First-principles data

compound	symmetry	case	functional	remark	result	lab value
(100)-oriented CrBaO4 surface	#63	7.7 Å slab	v2-sregTM	-	computed bandgap energy 3.0 eV	bulk CrBaO4 (Pnma): band gap 2.6 eV
Cu5Co2	#139	-	GGA-PBEsol	-	frequency of the lowest Γ-point optical mode (negative values denote imaginary frequencies) 83.86 cm^-1	-
KLiS	P4/nmm	-	r²SCAN	-	cell volume per atom 22 Å³ per atom	-
ordered ScP0.5As0.5	#166	N-on-P substitution (N(P)), on 1 of 13 sublattice sites	PET-MAD-S 1.6 (machine-learned potential)	-	energy of substitution 0.6 eV	-
In7As2Sb5	#12	Si-on-As substitution (Si(As)), on 1 of 6 sublattice sites	GGA-PBEsol	doubtful: it relaxed to a cell whose proportions differ from the given one's by over 8%	electronic density of states near the Fermi level (within about 0.4 eV) 0.531 states/eV per atom	-
Ti2CuPt2	Fmm2	-	PET-OMat-S (machine-learned potential)	-	cell volume per atom 15 Å³ per atom	-
ordered SrS0.8Se0.2	#12	-	HSE	-	lattice constant a 14.27 Å; lattice parameter b 4.300 Å; c-axis lattice parameter 10.54 Å	-
NiZrB4	#65	Pt-on-Ni substitution (Pt(Ni)), on 1 of 4 sublattice sites	MS-PBEl	doubtful: it includes the strain energy of another functional's geometry	energy of substitution 0.9 eV	-
Cu2NiMo	#99	Pt-on-Ni substitution (Pt(Ni)), on 1 of 8 sublattice sites	GGA-PBEsol	-	electronic density of states near the Fermi level (within about 0.4 eV) 0.663 states/eV per atom	-
In2Ga2S3Se	Cm	sheet, 1 layer	SevenNet-0+D3(BJ) (machine-learned potential)	-	cleavage energy E_cl 0.3 J m⁻²	-
(100)-oriented Ag2CaGeS4 surface	#23	16.9 Å slab	r²SCAN	-	mean NN distance 2.395 Å; distance between the top and bottom atomic planes of the slab 16.40 Å; smallest interatomic separation 2.214 Å	-
γ-InSe	#160	Nb-on-Se substitution (Nb(Se)) (site 1 of 2), on 1 of 14 sublattice sites	PBEsol+DMFT	-	largest paramagnetic-state d-shell local moment at long times 1.291 μB; largest instantaneous d-electron local moment 2.007 μB	-
AuCu4	I4/mmm	-	PET-OMat-S (machine-learned potential)	-	frequency of the lowest Γ-point optical mode (negative values denote imaginary frequencies) 77.89 cm^-1	-
TlRuF6	#148	-	r2SCAN+rVV10	-	maximum local spin moment 1.817 μB	-
TaRhSi	Pnma	Ag substituting for Rh, 25% Ag	HSE	-	electronic density of states near the Fermi level (within about 0.4 eV) 0.325 states/eV per atom	-
ordered Zr0.75Ti0.25SiO4	#5	-	r²SCAN	-	formation enthalpy -3.3 eV per atom	-
(11-20)-oriented Co2RhMo surface	#156	8.0 Å slab	SOGGA	-	total magnetic moment per atom 0.9 μB/atom	-
(11-20)-oriented GaAcF6 surface	#166	3.6 Å slab	GGA-PBEsol	-	E_vac − E_CBM 2.9 eV	-
(010)-oriented ordered InP0.4As0.4Sb0.2 surface	#8	6.5 Å slab	PBEsol+D3	-	valence band maximum below the vacuum level 4.9 eV	-
ZnRh3La2P4	#115	neutral Rh vacancy defect (Vac(Rh)) (5-fold site), 30-site supercell, all Δμ = 0 relative to the elemental phases	r²SCAN	-	defect formation energy 2.1 eV	-
FeZr	#221	neutral Fe on the Zr site (Fe(Zr)), 32-atom supercell	GGA-PBEsol	-	electronic density of states near the Fermi level (within about 0.4 eV) 0.671 states/eV per atom; electron spin polarization in an energy window around E_F 8.67 %; total spin magnetic moment of the cell 5.928 μB; maximum local spin moment 2.954 μB	-
(100)-oriented CoYGe2 surface	#63	8.2 Å slab	r²SCAN	-	WF 3.8 eV	-
Bi4SnSc5	#87	As-on-Bi substitution (As(Bi)), on 1 of 12 sublattice sites	HSE	-	energy of substitution -1.2 eV	-
Cu4Zr3Si4	#12	Hf-on-Zr substitution (Hf(Zr)) (12-fold site), on 1 of 9 sublattice sites	r²SCAN	-	lattice constant a 7.477 Å; lattice parameter b 13.05 Å; c-axis lattice parameter 3.924 Å; mean dopant-site bond length (CN = 12) 2.843 Å; relative variation of the volume per atom -0.264 %	-
MnRuIn2Sn2	P4212	-	GGA-PBEsol	-	cell volume per atom 19 Å³ per atom	-
ordered Cd0.4Zn0.6S0.4Se0.6	#44	-	HSE	-	computed width of the largest electronic gap close to E_F 2.015 eV; computed HOMO-LUMO gap 2.015 eV	-
WTaAs3	C2/m	-	r2SCAN+SOC	doubtful: it includes the strain energy of another functional's geometry	formation enthalpy -0.2 eV per atom	-
A15 V3Sb	Pm-3n	Ge substituting for Sb, 1 in 8	PET-OMAD-S (machine-learned potential)	-	energy of substitution -0.4 eV	-
Ta3Mo3CN3	P4mm	W substituting for Mo (next to 2 N), 1 in 12	TM	doubtful: it includes the strain energy of another functional's geometry	energy of substitution 0.3 eV	-
Tl2O	#166	atomically thin sheet, thickness 1 layer	PET-MAD-S 1.6+D3(BJ) (machine-learned potential)	-	cleavage energy E_cl 0.3 J m⁻²	-
(010)-oriented Sr5BaO6 surface	#12	11.0 Å slab	SG4	doubtful: it includes the strain energy of another functional's geometry	surface energy per unit area 1.2 J m⁻²	-
TeS	#5	-	PET-OMAD-S+D3(BJ) (machine-learned potential)	doubtful: it relaxed to a cell whose proportions differ from the given one's by over 8%	cell volume per atom 25 Å³ per atom	-